DFT results

Formula  Method  Remark  Result
GaAs/GaAs₀.₅₆₂₅P₀.₃₇₅Sb₀.₀₆₂₅ interface on GaAs(110)  HSE06 + SOC  -  electron barrier from the first layer into the second 0.106 eV; hole barrier from the first layer into the second 0.0138 eV; theoretical first layer's gap 1.30 eV; theoretical second layer's gap 1.42 eV
Al₀.₃₁₂₅Ga₀.₆₈₇₅As₀.₃₁₂₅Sb₀.₆₈₇₅/Al₀.₈₁₂₅Ga₀.₁₈₇₅As₀.₁₈₇₅Sb₀.₈₁₂₅ interface on GaSb(001)  HSE06 + SOC  -  electron barrier from the first layer into the second 0.399 eV; hole barrier from the first layer into the second 0.236 eV; theoretical first layer's gap 0.729 eV; theoretical second layer's gap 1.36 eV
BaTiO₃/LaScO₃ interface on KNbO₃(001)  a dielectric-dependent hybrid + SOC  this method failed a lab check: barrier for electrons  electron barrier from the first layer into the second 2.80 eV
In₀.₁₈₇₅Ga₀.₈₁₂₅As/Al₀.₅Ga₀.₅As interface on GaAs(001)  HSE06 + SOC  -  electron barrier from the first layer into the second 0.559 eV; hole barrier from the first layer into the second 0.362 eV; theoretical first layer's gap 1.03 eV; theoretical second layer's gap 1.96 eV
Hg₀.₃₁₂₅Zn₀.₆₈₇₅Se/MgS₀.₆₂₅Te₀.₃₇₅ interface on InP(001)  HSE06 + SOC  -  electron barrier from the first layer into the second 1.41 eV; hole barrier from the first layer into the second 0.112 eV; theoretical first layer's gap 1.21 eV; theoretical second layer's gap 2.73 eV
Al0.0625Ga0.9375N/In0.375Al0.625N on ZnO(0001)  HSE06 + SOC  -  electron barrier from the first layer into the second -0.338 eV; theoretical first layer's gap 3.14 eV; theoretical second layer's gap 2.84 eV
Al0.6875Ga0.3125N/Al0.4375Ga0.5625N on AlN(0001)  HSE06 + SOC  -  electron barrier from the first layer into the second -0.343 eV; theoretical first layer's gap 4.80 eV; theoretical second layer's gap 4.26 eV
In0.625Ga0.375As/InAs0.4375P0.5625 on InP(001)  HSE06 + SOC  -  electron barrier from the first layer into the second 0.171 eV; hole barrier from the first layer into the second 0.189 eV; theoretical first layer's gap 0.536 eV; theoretical second layer's gap 0.896 eV
GaAs/In₀.₃₁₂₅Al₀.₁₂₅Ga₀.₅₆₂₅As₀.₅₆₂₅P₀.₄₃₇₅ interface on GaAs(001)  HSE06 + SOC  -  electron barrier from the first layer into the second 0.0993 eV; hole barrier from the first layer into the second 0.198 eV; theoretical first layer's gap 1.30 eV; theoretical second layer's gap 1.60 eV
InAs₀.₈₇₅P₀.₁₂₅/In₀.₃₇₅Ga₀.₆₂₅As interface on InAs₀.₃₇₅P₀.₆₂₅(001)  HSE06 + SOC  -  electron barrier from the first layer into the second 0.0727 eV; hole barrier from the first layer into the second -0.0751 eV; theoretical first layer's gap 0.438 eV; theoretical second layer's gap 0.436 eV
GaAs/Zn₀.₉₃₇₅Cd₀.₀₆₂₅Se interface on GaAs(110)  HSE06 + SOC  this method failed a lab check: barrier for electrons  electron barrier from the first layer into the second 0.0146 eV
KNbO₃/BaTiO₃ interface on K₀.₅Na₀.₅TaO₃(001)  a dielectric-dependent hybrid + SOC  this method failed a lab check: barrier for electrons  electron barrier from the first layer into the second 0.496 eV
Si0.46875Ge0.53125/Si0.15625Ge0.84375 on Si0.28125Ge0.71875(001)  HSE06 + SOC  -  electron barrier from the first layer into the second 0.289 eV; hole barrier from the first layer into the second -0.248 eV; theoretical first layer's gap 0.858 eV; theoretical second layer's gap 0.898 eV
Si₀.₉₃₇₅Ge₀.₀₆₂₅/Si₀.₇₁₈₇₅Ge₀.₂₈₁₂₅ interface on Si(001)  HSE06 + SOC  -  electron barrier from the first layer into the second 0.0725 eV; hole barrier from the first layer into the second -0.231 eV; theoretical first layer's gap 1.07 eV; theoretical second layer's gap 0.915 eV
GaAs/In₀.₂₅Ga₀.₇₅As₀.₇₅P₀.₂₅ interface on GaAs(001)  HSE06 + SOC  -  electron barrier from the first layer into the second -0.0988 eV; hole barrier from the first layer into the second 0.0232 eV; theoretical first layer's gap 1.30 eV; theoretical second layer's gap 1.23 eV
MgS/ZnSe interface on ZnSe(001)  HSE06 + SOC  -  electron barrier from the first layer into the second -0.574 eV; hole barrier from the first layer into the second -1.64 eV; theoretical first layer's gap 4.54 eV; theoretical second layer's gap 2.32 eV
GaAs₀.₆₈₇₅Sb₀.₃₁₂₅/AlAs₀.₃₇₅Sb₀.₆₂₅ interface on In₀.₉₃₇₅Al₀.₀₆₂₅P(001)  HSE06 + SOC  -  electron barrier from the first layer into the second 0.478 eV; hole barrier from the first layer into the second 0.207 eV; theoretical first layer's gap 0.684 eV; theoretical second layer's gap 1.37 eV
GaSb/In0.75Al0.25As0.9375Sb0.0625 on GaSb(001)  HSE06 + SOC  -  electron barrier from the first layer into the second -0.576 eV; hole barrier from the first layer into the second 0.567 eV; theoretical first layer's gap 0.589 eV; theoretical second layer's gap 0.580 eV
In₀.₀₆₂₅Ga₀.₉₃₇₅As₀.₆₈₇₅Sb₀.₃₁₂₅/AlAs₀.₇₅Sb₀.₂₅ interface on AlAs₀.₅₆₂₅Sb₀.₄₃₇₅(110)  HSE06 + SOC  -  electron barrier from the first layer into the second 0.529 eV; hole barrier from the first layer into the second 0.510 eV; theoretical first layer's gap 0.561 eV; theoretical second layer's gap 1.60 eV
β-In₀.₂₅Ga₁.₇₅O₃/β-Ga₂O₃ interface on β-Al₀.₇₅In₀.₅Ga₀.₇₅O₃(001)  a dielectric-dependent hybrid + SOC  -  electron barrier from the first layer into the second 0.106 eV; theoretical first layer's gap 4.74 eV; theoretical second layer's gap 4.80 eV
Ba₀.₅Sr₀.₅TiO₃/KTaO₃ interface on KTaO₃(001)  a dielectric-dependent hybrid + SOC  this method failed a lab check: barrier for electrons  electron barrier from the first layer into the second 0.127 eV
In0.1875Al0.125Ga0.6875As/In0.3125Ga0.6875As0.8125P0.1875 on GaAs(001)  HSE06 + SOC  -  electron barrier from the first layer into the second -0.120 eV; hole barrier from the first layer into the second -0.0171 eV; theoretical first layer's gap 1.23 eV; theoretical second layer's gap 1.09 eV
GaSb/In₀.₄₃₇₅Al₀.₅₆₂₅Sb interface on GaSb(001)  HSE06 + SOC  -  electron barrier from the first layer into the second 0.423 eV; hole barrier from the first layer into the second 0.126 eV; theoretical first layer's gap 0.589 eV; theoretical second layer's gap 1.14 eV
In₀.₄₃₇₅Al₀.₃₇₅Ga₀.₁₈₇₅As/In₀.₅Ga₀.₅As interface on InP(001)  HSE06 + SOC  -  electron barrier from the first layer into the second -0.358 eV; hole barrier from the first layer into the second -0.190 eV; theoretical first layer's gap 1.20 eV; theoretical second layer's gap 0.652 eV